Relaxed structures from a DFT study of Pb on Ge's site at the Lomer edge dislocation in Ge (Fd-3m)

They can include metastable forms and reference structures, such as a clean host or a free molecule. Learned potentials proposed many of the starting structures, and made any amorphous part.

The defect in the dipole's cell (Ge559Pb), relaxed in r2SCAN:
560
Lattice="19.962 -20.1924 -2.0262 19.9653 20.1924 1.9898 0 0 16.0607" pbc="T T T"
Ge 20.046 -18.033 -0.018
Ge 22.151 -16.588 -0.021
Ge 18.169 -16.546 -0.018
Ge 20.486 -12.27 -0.019
Ge 24.497 -12.27 -0.024
Ge 16.585 -12.209 -0.015
Ge 12.658 -12.087 -0.013
Ge 10.646 -10.764 -0.011
Ge 14.661 -10.763 -0.014
Ge 18.557 -10.791 -0.016
Ge 22.495 -10.819 -0.022
Ge 26.564 -10.846 -0.026
Ge 8.648 -6.772 -0.008
Ge 12.642 -6.771 -0.012
Ge 16.517 -6.608 -0.014
Ge 20.391 -6.491 -0.019
Ge 24.423 -6.452 -0.024
Ge 28.554 -6.306 -0.027
Ge 32.656 -6.306 -0.03
Ge 10.644 -5.474 -0.01
Ge 6.783 -5.265 -0.008
Ge 14.506 -5.266 -0.012
Ge 18.352 -5.057 -0.017
Ge 22.331 -5.034 -0.02
Ge 26.396 -4.956 -0.025
Ge 34.819 -4.957 -0.032
Ge 30.606 -4.773 -0.029
Ge 9.399 -1.31 -0.01
Ge 11.89 -1.314 -0.011
Ge 5.641 -0.813 -0.005
Ge 15.65 -0.823 -0.016
Ge 1.605 -0.74 -0.005
Ge 19.684 -0.748 -0.018
Ge 23.725 -0.696 -0.021
Ge 37.492 -0.687 -0.036
Ge 27.831 -0.556 -0.024
Ge 33.391 -0.553 -0.032
Ge 20.879 13.816 1.84
Ge 19.682 -19.439 1.991
Ge 22.332 -15.154 1.987
Ge 18.353 -15.129 1.99
Ge 20.391 -13.696 1.988
Ge 24.422 -13.736 1.984
Ge 16.516 -13.579 1.993
Ge 10.66 -9.429 1.997
Ge 14.667 -9.424 1.994
Ge 18.559 -9.397 1.992
Ge 22.495 -9.367 1.986
Ge 26.56 -9.342 1.982
Ge 30.588 -9.335 1.979
Ge 8.655 -8.104 1.999
Ge 12.666 -8.101 1.996
Ge 16.589 -7.978 1.993
Ge 20.485 -7.918 1.989
Ge 24.494 -7.918 1.984
Ge 28.568 -7.825 1.981
Ge 10.644 -4.174 1.998
Ge 6.87 -3.902 1.999
Ge 14.419 -3.905 1.996
Ge 18.169 -3.64 1.99
Ge 22.152 -3.6 1.987
Ge 26.266 -3.494 1.983
Ge 34.953 -3.493 1.976
Ge 30.609 -3.238 1.979
Ge 8.873 -2.597 1.998
Ge 12.416 -2.602 1.997
Ge 5.198 -2.212 2.003
Ge 16.095 -2.219 1.992
Ge 20.046 -2.155 1.99
Ge 24.067 -2.112 1.987
Ge 37.151 -2.109 1.972
Ge 28.238 -1.971 1.983
Ge 32.98 -1.969 1.976
Ge 8.276 1.975 2.001
Ge 13.012 1.967 1.994
Ge 4.105 2.116 2.005
Ge 17.183 2.11 1.99
Ge 21.206 2.153 1.987
Ge 25.158 2.216 1.985
Ge 36.061 2.227 1.974
Ge 28.841 2.597 1.98
Ge 32.384 2.6 1.98
Ge 10.641 3.24 1.998
Ge 6.302 3.498 2.001
Ge 14.981 3.491 1.994
Ge 19.098 3.597 1.99
Ge 23.084 3.637 1.986
Ge 26.838 3.898 1.981
Ge 34.383 3.91 1.978
Ge 30.611 4.174 1.979
Ge 8.615 7.828 1.999
Ge 12.664 7.824 1.995
Ge 16.732 7.891 1.975
Ge 20.766 7.913 1.99
Ge 24.689 7.95 1.966
Ge 28.601 8.101 1.98
Ge 10.639 9.335 1.998
Ge 14.675 9.34 1.993
Ge 18.727 9.331 1.967
Ge 22.721 9.361 1.962
Ge 26.596 9.422 1.982
Ge 24.736 13.583 1.982
Ge 16.831 13.737 1.99
Ge 18.903 15.197 1.96
Ge 22.934 15.178 1.958
Ge 20.046 -18.03 3.998
Ge 22.151 -16.587 3.994
Ge 18.169 -16.545 3.998
Ge 20.486 -12.269 3.996
Ge 24.497 -12.269 3.991
Ge 16.585 -12.209 4.001
Ge 12.658 -12.086 4.003
Ge 10.645 -10.764 4.005
Ge 14.661 -10.763 4.002
Ge 18.557 -10.791 3.999
Ge 22.495 -10.819 3.993
Ge 26.564 -10.846 3.99
Ge 8.648 -6.773 4.007
Ge 12.642 -6.772 4.003
Ge 16.517 -6.609 4.001
Ge 20.391 -6.491 3.996
Ge 24.423 -6.451 3.992
Ge 28.554 -6.306 3.988
Ge 32.656 -6.306 3.986
Ge 10.644 -5.474 4.006
Ge 6.783 -5.264 4.006
Ge 14.506 -5.265 4.003
Ge 18.352 -5.057 3.998
Ge 22.331 -5.034 3.995
Ge 26.395 -4.956 3.991
Ge 34.819 -4.956 3.984
Ge 30.606 -4.773 3.988
Ge 9.399 -1.31 4.005
Ge 11.89 -1.313 4.005
Ge 5.641 -0.813 4.011
Ge 15.65 -0.822 4
Ge 1.605 -0.74 4.015
Ge 19.684 -0.747 3.998
Ge 23.725 -0.695 3.995
Ge 37.492 -0.687 3.98
Ge 27.83 -0.556 3.991
Ge 33.391 -0.553 3.983
Ge 7.868 0.559 4.008
Ge 13.421 0.553 4.002
Ge 3.762 0.699 4.013
Ge 17.526 0.694 3.998
Ge 21.568 0.746 3.995
Ge 25.602 0.82 3.993
Ge 35.617 0.829 3.98
Ge 29.366 1.309 3.987
Ge 31.858 1.313 3.987
Ge 10.642 4.776 4.005
Ge 6.434 4.96 4.009
Ge 14.85 4.952 4.002
Ge 18.917 5.03 3.998
Ge 22.903 5.053 3.994
Ge 26.752 5.259 3.989
Ge 34.47 5.27 3.985
Ge 30.612 5.475 3.987
Ge 8.59 6.309 4.007
Ge 12.693 6.307 4.004
Ge 16.822 6.446 4.001
Ge 20.86 6.484 3.997
Ge 24.741 6.601 3.991
Ge 28.613 6.771 3.989
Ge 32.606 6.776 3.985
Ge 18.597 10.708 4
Ge 22.825 10.688 3.992
Ge 14.641 10.848 4.003
Ge 26.626 10.764 3.991
Ge 24.706 12.206 3.991
Ge 16.698 12.266 4
Pb 20.741 12.287 3.999
Ge 12.641 12.367 4.004
Ge 19.107 16.595 3.997
Ge 23.086 16.567 3.994
Ge 21.206 18.048 3.995
Ge 19.683 -19.435 6.007
Ge 22.332 -15.153 6.002
Ge 18.353 -15.127 6.005
Ge 20.392 -13.695 6.003
Ge 24.422 -13.735 5.999
Ge 16.516 -13.578 6.009
Ge 10.644 -9.427 6.013
Ge 14.66 -9.424 6.009
Ge 18.557 -9.397 6.007
Ge 22.497 -9.367 6.001
Ge 26.567 -9.342 5.997
Ge 30.606 -9.334 5.995
Ge 8.631 -8.104 6.014
Ge 12.655 -8.102 6.011
Ge 16.585 -7.979 6.009
Ge 20.485 -7.918 6.004
Ge 24.498 -7.918 5.999
Ge 28.58 -7.825 5.996
Ge 10.645 -4.173 6.013
Ge 6.87 -3.9 6.014
Ge 14.42 -3.905 6.011
Ge 18.169 -3.64 6.005
Ge 22.152 -3.6 6.002
Ge 26.266 -3.494 5.998
Ge 34.948 -3.49 5.993
Ge 30.607 -3.237 5.995
Ge 8.874 -2.597 6.013
Ge 12.417 -2.601 6.013
Ge 5.209 -2.197 6.029
Ge 16.096 -2.219 6.008
Ge 20.046 -2.155 6.005
Ge 24.067 -2.112 6.002
Ge 37.132 -2.084 6.001
Ge 28.237 -1.971 5.999
Ge 32.977 -1.967 5.992
Ge 8.276 1.975 6.016
Ge 13.012 1.968 6.01
Ge 4.105 2.117 6.021
Ge 17.183 2.11 6.006
Ge 21.206 2.153 6.003
Ge 25.158 2.216 6.001
Ge 36.061 2.226 5.989
Ge 28.84 2.597 5.995
Ge 32.384 2.601 5.994
Ge 10.641 3.241 6.013
Ge 6.303 3.499 6.016
Ge 14.981 3.491 6.011
Ge 19.098 3.597 6.007
Ge 23.084 3.637 6.004
Ge 26.837 3.899 5.997
Ge 34.383 3.91 5.992
Ge 30.61 4.174 5.995
Ge 8.615 7.828 6.015
Ge 12.664 7.825 6.013
Ge 16.731 7.889 6.028
Ge 20.766 7.914 6.001
Ge 24.689 7.949 6.018
Ge 28.601 8.101 5.998
Ge 10.639 9.335 6.013
Ge 14.675 9.34 6.012
Ge 18.725 9.329 6.031
Ge 22.722 9.361 6.021
Ge 26.595 9.421 5.999
Ge 24.737 13.582 6
Ge 16.83 13.736 6.012
Ge 18.901 15.199 6.034
Ge 22.934 15.177 6.029
Ge 20.877 13.818 6.157
Ge 20.046 -18.026 8.012
Ge 22.152 -16.584 8.009
Ge 18.169 -16.541 8.013
Ge 20.487 -12.269 8.012
Ge 24.498 -12.269 8.007
Ge 16.584 -12.208 8.016
Ge 12.656 -12.085 8.019
Ge 10.642 -10.763 8.021
Ge 14.659 -10.763 8.017
Ge 18.557 -10.791 8.015
Ge 22.496 -10.819 8.008
Ge 26.567 -10.846 8.005
Ge 8.645 -6.773 8.022
Ge 12.64 -6.772 8.018
Ge 16.517 -6.609 8.016
Ge 20.391 -6.492 8.011
Ge 24.424 -6.452 8.007
Ge 28.556 -6.306 8.003
Ge 32.66 -6.306 8.001
Ge 10.642 -5.475 8.02
Ge 6.783 -5.262 8.022
Ge 14.505 -5.266 8.018
Ge 18.352 -5.058 8.013
Ge 22.332 -5.034 8.01
Ge 26.397 -4.957 8.005
Ge 34.818 -4.954 7.999
Ge 30.607 -4.774 8.002
Ge 9.4 -1.309 8.021
Ge 11.891 -1.314 8.02
Ge 5.648 -0.806 8.033
Ge 15.65 -0.823 8.015
Ge 1.605 -0.736 8.03
Ge 19.684 -0.748 8.013
Ge 23.725 -0.696 8.01
Ge 37.485 -0.672 8.004
Ge 27.83 -0.556 8.006
Ge 33.39 -0.55 7.999
Ge 7.873 0.563 8.027
Ge 13.421 0.554 8.018
Ge 3.764 0.701 8.03
Ge 17.526 0.693 8.014
Ge 21.568 0.746 8.01
Ge 25.602 0.819 8.009
Ge 35.611 0.84 8.002
Ge 29.366 1.31 8.003
Ge 31.857 1.315 8.003
Ge 10.642 4.776 8.021
Ge 14.844 4.943 8.025
Ge 6.434 4.961 8.024
Ge 18.918 5.03 8.015
Ge 22.901 5.053 8.012
Ge 26.761 5.25 8.012
Ge 34.47 5.273 7.999
Ge 30.613 5.474 8.003
Ge 8.591 6.31 8.022
Ge 12.691 6.305 8.021
Ge 16.813 6.431 8.029
Ge 20.86 6.489 8.012
Ge 24.751 6.587 8.021
Ge 28.614 6.769 8.006
Ge 32.606 6.778 8
Ge 14.681 10.847 8.018
Ge 18.753 10.825 8.013
Ge 22.7 10.795 8.005
Ge 26.595 10.763 8.005
Ge 24.672 12.213 8.009
Ge 16.75 12.272 8.02
Ge 12.669 12.367 8.02
Ge 19.082 16.628 8.032
Ge 23.107 16.585 8.031
Ge 21.208 18.047 8.014
Ge 20.769 12.277 8.053
Ge 19.683 -19.435 10.017
Ge 22.333 -15.152 10.018
Ge 18.353 -15.127 10.022
Ge 20.392 -13.695 10.019
Ge 24.423 -13.735 10.014
Ge 16.515 -13.577 10.025
Ge 10.642 -9.427 10.028
Ge 14.659 -9.423 10.025
Ge 18.557 -9.397 10.022
Ge 22.497 -9.367 10.016
Ge 26.568 -9.342 10.013
Ge 30.608 -9.334 10.01
Ge 8.629 -8.103 10.03
Ge 12.654 -8.102 10.026
Ge 16.584 -7.979 10.024
Ge 20.485 -7.918 10.019
Ge 24.498 -7.918 10.014
Ge 28.581 -7.825 10.011
Ge 10.643 -4.175 10.027
Ge 6.871 -3.901 10.03
Ge 14.419 -3.906 10.026
Ge 18.169 -3.641 10.02
Ge 22.152 -3.601 10.017
Ge 26.267 -3.495 10.013
Ge 34.951 -3.491 10.006
Ge 30.608 -3.238 10.01
Ge 8.873 -2.597 10.028
Ge 12.416 -2.604 10.027
Ge 5.198 -2.21 10.033
Ge 16.095 -2.22 10.022
Ge 20.046 -2.156 10.02
Ge 24.067 -2.114 10.017
Ge 37.147 -2.102 10.002
Ge 28.238 -1.972 10.013
Ge 32.979 -1.967 10.006
Ge 8.281 1.979 10.032
Ge 13.01 1.964 10.028
Ge 4.106 2.12 10.036
Ge 17.183 2.109 10.022
Ge 21.206 2.151 10.019
Ge 25.157 2.215 10.017
Ge 36.057 2.239 10.005
Ge 28.843 2.593 10.014
Ge 32.385 2.602 10.01
Ge 10.642 3.242 10.029
Ge 6.304 3.5 10.032
Ge 14.979 3.485 10.03
Ge 19.099 3.597 10.023
Ge 23.082 3.636 10.019
Ge 26.84 3.893 10.018
Ge 34.379 3.919 10.008
Ge 30.61 4.173 10.011
Ge 8.619 7.829 10.03
Ge 12.669 7.826 10.027
Ge 16.752 7.917 10.024
Ge 20.767 7.919 10.018
Ge 24.67 7.976 10.015
Ge 28.598 8.102 10.012
Ge 10.644 9.336 10.028
Ge 14.683 9.343 10.026
Ge 18.755 9.368 10.02
Ge 22.697 9.398 10.014
Ge 26.593 9.424 10.014
Ge 24.738 13.586 10.015
Ge 16.831 13.743 10.025
Ge 20.863 13.706 10.043
Ge 22.904 15.141 10.02
Ge 18.92 15.165 10.022
Ge 20.047 -18.03 12.027
Ge 22.152 -16.587 12.024
Ge 18.169 -16.545 12.027
Ge 20.487 -12.268 12.027
Ge 24.498 -12.269 12.022
Ge 16.584 -12.208 12.032
Ge 12.655 -12.084 12.034
Ge 10.642 -10.762 12.036
Ge 14.659 -10.762 12.032
Ge 18.557 -10.791 12.03
Ge 22.496 -10.819 12.024
Ge 26.567 -10.846 12.02
Ge 8.645 -6.773 12.038
Ge 12.64 -6.772 12.034
Ge 16.517 -6.609 12.032
Ge 20.391 -6.492 12.026
Ge 24.424 -6.452 12.022
Ge 28.556 -6.306 12.019
Ge 32.66 -6.306 12.016
Ge 10.642 -5.475 12.035
Ge 6.783 -5.262 12.038
Ge 14.505 -5.266 12.033
Ge 18.352 -5.058 12.028
Ge 22.332 -5.034 12.025
Ge 26.397 -4.957 12.021
Ge 34.818 -4.954 12.013
Ge 30.607 -4.774 12.017
Ge 9.399 -1.31 12.036
Ge 11.89 -1.317 12.035
Ge 5.648 -0.806 12.034
Ge 15.65 -0.824 12.03
Ge 1.605 -0.737 12.04
Ge 19.683 -0.75 12.028
Ge 23.725 -0.698 12.025
Ge 37.486 -0.672 12.001
Ge 27.831 -0.558 12.021
Ge 33.393 -0.552 12.013
Ge 13.419 0.549 12.032
Ge 7.873 0.563 12.036
Ge 3.764 0.701 12.041
Ge 17.526 0.691 12.028
Ge 21.568 0.743 12.025
Ge 25.601 0.817 12.023
Ge 35.612 0.839 12.006
Ge 29.37 1.303 12.018
Ge 31.86 1.312 12.017
Ge 10.644 4.777 12.036
Ge 6.435 4.962 12.04
Ge 14.853 4.954 12.033
Ge 18.92 5.033 12.028
Ge 22.901 5.056 12.025
Ge 26.75 5.262 12.02
Ge 34.469 5.274 12.018
Ge 30.611 5.475 12.018
Ge 8.592 6.311 12.037
Ge 12.695 6.307 12.035
Ge 16.826 6.451 12.031
Ge 20.861 6.491 12.027
Ge 24.738 6.606 12.021
Ge 28.612 6.771 12.02
Ge 32.604 6.779 12.017
Ge 14.685 10.849 12.033
Ge 18.755 10.821 12.03
Ge 22.696 10.793 12.023
Ge 26.592 10.765 12.021
Ge 24.668 12.213 12.022
Ge 16.754 12.273 12.031
Ge 20.765 12.273 12.027
Ge 12.671 12.367 12.034
Ge 19.1 16.601 12.029
Ge 23.089 16.561 12.025
Ge 21.208 18.044 12.025
Ge 19.683 -19.439 14.034
Ge 22.332 -15.154 14.032
Ge 18.353 -15.129 14.036
Ge 20.392 -13.696 14.033
Ge 24.422 -13.736 14.029
Ge 16.516 -13.579 14.039
Ge 10.644 -9.427 14.044
Ge 14.66 -9.423 14.04
Ge 18.557 -9.397 14.038
Ge 22.497 -9.367 14.031
Ge 26.567 -9.342 14.028
Ge 30.606 -9.334 14.025
Ge 8.631 -8.103 14.045
Ge 12.655 -8.102 14.042
Ge 16.585 -7.979 14.039
Ge 20.485 -7.918 14.035
Ge 24.498 -7.918 14.03
Ge 28.58 -7.825 14.026
Ge 10.645 -4.174 14.043
Ge 6.87 -3.9 14.045
Ge 14.42 -3.906 14.041
Ge 18.169 -3.641 14.035
Ge 22.151 -3.601 14.032
Ge 26.266 -3.495 14.028
Ge 34.949 -3.491 14.02
Ge 30.607 -3.237 14.024
Ge 8.874 -2.598 14.044
Ge 12.417 -2.603 14.043
Ge 5.21 -2.196 14.037
Ge 16.095 -2.22 14.038
Ge 20.046 -2.156 14.035
Ge 24.067 -2.113 14.033
Ge 37.132 -2.084 14.003
Ge 28.237 -1.972 14.029
Ge 32.978 -1.967 14.021
Ge 8.276 1.975 14.046
Ge 13.01 1.964 14.037
Ge 4.106 2.117 14.05
Ge 17.183 2.109 14.035
Ge 21.206 2.151 14.031
Ge 25.158 2.215 14.03
Ge 36.061 2.226 14.019
Ge 28.843 2.593 14.022
Ge 32.385 2.6 14.025
Ge 10.641 3.24 14.043
Ge 6.303 3.499 14.046
Ge 14.979 3.486 14.036
Ge 19.099 3.597 14.034
Ge 23.082 3.636 14.031
Ge 26.841 3.893 14.022
Ge 34.384 3.91 14.024
Ge 30.611 4.172 14.024
Ge 8.619 7.829 14.045
Ge 12.67 7.826 14.042
Ge 16.752 7.917 14.039
Ge 20.767 7.919 14.034
Ge 24.67 7.976 14.029
Ge 28.598 8.102 14.027
Ge 10.644 9.336 14.043
Ge 14.683 9.343 14.04
Ge 18.754 9.368 14.039
Ge 22.697 9.397 14.031
Ge 26.593 9.424 14.028
Ge 24.738 13.586 14.028
Ge 16.831 13.743 14.037
Ge 20.863 13.706 14.014
Ge 22.904 15.142 14.029
Ge 18.92 15.166 14.034
Ge 13.421 0.553 16.047
Ge 17.526 0.693 16.043
Ge 21.568 0.746 16.04
Ge 25.602 0.819 16.038
Ge 35.617 0.829 16.028
Ge 29.366 1.309 16.033
Ge 31.858 1.313 16.033
Ge 14.844 4.944 16.041
Ge 18.918 5.03 16.041
Ge 22.901 5.053 16.038
Ge 26.76 5.25 16.028
Ge 34.471 5.27 16.031
Ge 30.613 5.474 16.032
Ge 12.691 6.305 16.048
Ge 16.814 6.432 16.034
Ge 20.86 6.488 16.041
Ge 24.751 6.588 16.023
Ge 28.615 6.769 16.033
Ge 32.607 6.776 16.03
Ge 14.681 10.847 16.048
Ge 18.753 10.826 16.045
Ge 22.7 10.795 16.039
Ge 26.594 10.764 16.037
Ge 24.672 12.214 16.034
Ge 16.75 12.273 16.043
Ge 20.769 12.277 16.002
Ge 12.669 12.367 16.05
Ge 19.082 16.628 16.025
Ge 23.108 16.586 16.019
Ge 21.208 18.047 16.036
Ge 7.868 0.559 16.054
Ge 3.762 0.699 16.058
Ge 10.641 4.775 16.05
Ge 6.434 4.96 16.054
Ge 8.59 6.309 16.052
